Computed values

Q: What does GGA-PBEsol give for the orthorhombic MoTi (100) surface in Cmmm (7.8 Å film)?
A: The average DOS within approximately ±0.2 eV of the Fermi level is 1.217 states/eV per atom.

Task: estimate the GGA-PBE result for Co2FeSi in Fm-3m (remark: doubtful).
Answer: average DOS within approximately ±0.2 eV of the Fermi level 0.792 states/eV per atom and spin polarization near EF -53.34 %

Q: What does GGA-PBEsol give for the (110) surface of CuGaAl in F-43m (6.1 Å film) (remark: doubtful)?
A: The average DOS within approximately ±0.2 eV of the Fermi level is 0.387 states/eV per atom.

Task: estimate the LDA result for Mg3Cd in Pm-3m.
Answer: average DOS within approximately ±0.2 eV of the Fermi level 0.404 states/eV per atom and Fermi-surface average of vF 10.61 10⁵ m/s

Task: estimate the vdW-DF-C09 result for the orthorhombic AgMgN (010) surface in Pnma (7.1 Å film) (remark: doubtful).
Answer: average DOS within approximately ±0.2 eV of the Fermi level 0.180 states/eV per atom

Q: What does r²SCAN give for the hexagonal LiZn₃ (0001) surface in P6₃/mmc (8.7 Å film)?
A: The average DOS within approximately ±0.2 eV of the Fermi level is 0.290 states/eV per atom.

Task: estimate the GGA-PBEsol result for the cubic AsPdSe (110) surface in P2₁3 (12.9 Å film).
Answer: average DOS within approximately ±0.2 eV of the Fermi level 0.402 states/eV per atom

Q: What does GGA-PBE give for a (001)-oriented surface of austenite (Fe) (3.5 Å film) (remark: not the ground state)?
A: The average DOS within approximately ±0.2 eV of the Fermi level is 0.932 states/eV per atom, the spin polarization near EF is -45.64 % and the largest local magnetic moment (spin contribution) is 2.723 μ_B.

Q: What does r²SCAN+rVV10 give for ZrWN2 in P-6m2?
A: The average DOS within approximately ±0.2 eV of the Fermi level is 0.375 states/eV per atom and the Fermi-surface average of vF is 6.138 10⁵ m/s.

Task: estimate the GGA-PBE result for trigonal N₂TiW in P-3m1.
Answer: average DOS within approximately ±0.2 eV of the Fermi level 0.223 states/eV per atom and Fermi-surface average of vF 4.125 10⁵ m/s

Q: What does PBE+D3(BJ) give for a sheet of 3R-NbS2 in R3m (1 layer)?
A: The average DOS within approximately ±0.2 eV of the Fermi level is 0.858 states/eV per atom.

Q: What does RPBE give for the tetragonal IrLaSi₃ (100) surface in I4mm (8.6 Å film)?
A: The average DOS within approximately ±0.2 eV of the Fermi level is 0.476 states/eV per atom.